Compound & Space group & Case & Theory & Remark & Result & expt. \\
\hline
ZnGeP2 & I-42d & - & r2SCAN meta-GGA & a coarse k-mesh leaves it low & high-frequency dielectric constant 9.9 & electronic permittivity 10.07 (chalcopyrite) \\
perovskite lanthanum rhodate (100)/orthorhombic HfGeTe₄(010) interface & - & - & r2SCAN+rVV10 & - & ideal work of separation 0.71 J m⁻²; minimum distance across the interface d_min 2.29 Å; interface dipole -0.09 eV & - \\
nickel monosilicide/silicon(100) stack, with W segregation & - & - & r2SCAN with HSE06 band edges & this method failed its lab check & n-type SBH 0.60 eV; p-type SBH 0.52 eV & - \\
tungsten trioxide (1̄01)/copper(111) interface & - & - & r2SCAN+rVV10 & - & equilibrium interfacial distance d0 1.44 Å & - \\
zirconium/Ga₂AsP(110) stack & - & - & r2SCAN with HSE06 band edges & this method failed a lab check: a barrier's change between two contacts on one III–V crystal; this method failed a lab check: a barrier's change between two nitrides or other such compounds on Si or Ge & n-type SBH 0.99 eV; p-type SBH 0.82 eV & - \\
C15 YRh₂(111)/antifluorite magnesium silicide (111) interface & - & - & r2SCAN+rVV10 & this method failed a lab check: work of separation & ideal work of separation 2.69 J m⁻² & - \\
Hf₂Ga₃/zinc oxide (0001̄) stack & - & - & r2SCAN meta-GGA & - & interface energy per unit area -3.04 J m⁻² & - \\
orthorhombic nickel monosilicide (111)/cubic yttrium antimonide (100) interface & - & - & r2SCAN+rVV10 & - & ideal work of separation 1.95 J m⁻²; minimum distance across the interface d_min 2.49 Å; contact potential 0.42 eV & - \\
I-42d AgInS2(103) on I-42d AgGaSe2(103), fit 4 & - & - & r2SCAN+rVV10 & - & work of separation W_sep 1.37 J m⁻²; closest atomic contact across the interface 2.29 Å; interface dipole 0.48 eV & - \\
palladium monosilicide (111)/iridium(111) interface & - & - & r2SCAN+rVV10 & - & equilibrium interfacial distance d0 1.72 Å & - \\
interface of KₓAg₁₋ₓTaO₃ (x = 0.5) with KₓNa₁₋ₓNbO₃ (x = 0.5), strained to K₀.₅Ag₀.₅TaO₃ (001) & - & - & a dielectric-dependent hybrid + spin-orbit coupling & this method failed a lab check: barrier for electrons & conduction band offset ΔEc (positive if lower in K₀.₅Ag₀.₅TaO₃) -0.662 eV & - \\
I41/amd BaCu2O2(001) on R-3m CuAlO2(01-12) & - & - & r2SCAN+rVV10 with HSE06 band edges & - & valence band offset ΔEv (positive if lower in CuAlO₂) -0.28 eV; conduction band offset ΔEc (positive if lower in CuAlO₂) -1.20 eV & - \\
lanthanum monosulfide/c-BN(001) stack & - & - & r2SCAN meta-GGA & - & interface energy per unit area 3.80 J m⁻² & - \\
Si→Sn substitution at the NiSi(100)/Si(111) junction interface & - & 1.3 × 10¹⁴ atoms per square centimeter & r2SCAN meta-GGA & an idealized interface; this method failed its lab check & n-SBH shift relative to the undoped interface -0.04 eV & - \\
P6/mmm AlB2(10-11) on Fm-3m SrCl2(111) & - & - & r2SCAN+rVV10 & this method failed a lab check: work of separation & ideal work of separation 0.38 J m⁻² & - \\
crystalline OsRu gate on alumina, with 2 interfacial O atoms per nm² & - & - & r2SCAN meta-GGA & a learned potential made the glass & vacuum work function of the separated metal slab 5.473 eV; unrelaxed work of separation 1.503 J m⁻² & - \\
orthorhombic Sr₃Sn₂O₇(100)/orthorhombic palladium diselenide (001) interface & - & - & r2SCAN+rVV10 & - & ideal work of separation 0.48 J m⁻²; minimum distance across the interface d_min 2.57 Å; interface dipole -1.21 eV & - \\
Zr3In on Ge(110) & - & - & r2SCAN with HSE06 band edges & this method failed its lab check & n-type SBH 0.44 eV; p-type SBH 0.21 eV & - \\
vanadium nitride (001)/ruthenium(0001) interface & - & - & r2SCAN+rVV10 & - & ideal work of separation 2.65 J m⁻²; min(W_sep, 2γ_metal) 2.65 J m⁻²; contact angle θ 100 deg; equilibrium interfacial distance d0 2.04 Å & - \\
nickel monosilicide/silicon(100) stack, with F segregation & - & - & r2SCAN meta-GGA & - & interface energy per unit area 0.54 J m⁻² & - \\
F-43m LuNiSb(110) on F-43m GaP(110) & - & - & r2SCAN+rVV10 & - & ideal work of separation 1.52 J m⁻²; minimum distance across the interface d_min 2.29 Å; interface dipole -0.89 eV & - \\
interface of InₓAl₁₋ₓP (x = 0.0625) with GaAs₁₋ₓPₓ (x = 0.125), strained to GaP (001) & - & - & HSE06 + spin-orbit coupling & - & conduction band offset ΔEc (positive if lower in In₀.₀₆₂₅Al₀.₉₃₇₅P) 0.574 eV; valence band offset ΔEv (positive if lower in GaAs₀.₈₇₅P₀.₁₂₅) -1.161 eV; theoretical band gap of In₀.₀₆₂₅Al₀.₉₃₇₅P 2.150 eV; theoretical band gap of GaAs₀.₈₇₅P₀.₁₂₅ 1.563 eV & - \\
tungsten/Ga₂AsP(001) stack & - & - & r2SCAN with HSE06 band edges & this method failed a lab check: a barrier's change between two contacts on one III–V crystal; this method failed a lab check: a barrier's change between two nitrides or other such compounds on Si or Ge & n-type SBH 1.11 eV; p-type SBH 0.70 eV & - \\
La₀.₉Zn₀.₁O₁.₄₅/Ga₂AsP interface & - & - & r2SCAN with hybrid band edges & a learned potential made the glass; this method failed its lab check & conduction band offset (La₀.₉Zn₀.₁O₁.₄₅ minus Ga₂AsP) 1.378 eV; valence band offset (barrier for holes from Ga₂AsP into La₀.₉Zn₀.₁O₁.₄₅) 1.951 eV & - \\
Si-terminated ruthenium monosilicide (111)/osmium(0001) interface & - & - & r2SCAN+rVV10 & - & ideal work of separation 4.20 J m⁻²; min(W_sep, 2γ_metal) 4.20 J m⁻²; contact angle θ 81 deg; equilibrium interfacial distance d0 1.88 Å & - \\
orthorhombic copper germanium telluride (010) deposited on cubic germanium telluride (110) & - & - & r2SCAN+rVV10 with HSE06 band edges & this method failed a lab check: a barrier's change between two metals on one substrate & n-type SBH 0.43 eV; p-type SBH -0.15 eV & - \\
cubic cadmium sulfide (100)/cubic indium arsenide (100), fit 4 & - & - & r2SCAN+rVV10 with dielectric-dependent hybrid r2SCAN band edges & this method missed its lab check & conduction band offset ΔEc (positive if lower in InAs) 1.05 eV & - \\
Ta on amorphous HfSiO4 & - & - & r2SCAN meta-GGA & a learned potential made the glass; this method failed a lab check: effective work function on HfO₂ & effective work function 4.102 eV & - \\
VPd₂/β-Ga₂O₃(010) stack & - & - & r2SCAN meta-GGA & - & interface energy per unit area 0.94 J m⁻² & - \\
Ti₀.₆Zn₀.₄O₁.₆/SiGe interface & - & - & r2SCAN meta-GGA & a learned potential made the glass; this method failed its lab check & gate insulator density ρ_ins 4.059 g/cc; relative permittivity of the insulating film at optical frequencies 4.436 & - \\
Al₀.₆Ge₀.₄O₁.₇/gallium nitride interface & - & - & r2SCAN with hybrid band edges & a learned potential made the glass & valence band offset (barrier for holes from GaN into Al₀.₆Ge₀.₄O₁.₇) 1.869 eV & - \\
Hf₀.₇Sr₀.₃O₁.₀₃N₀.₄₄/gallium nitride interface & - & - & dielectric-dependent PBE0 & a learned potential made the glass & theoretical insulator band gap 4.280 eV & - \\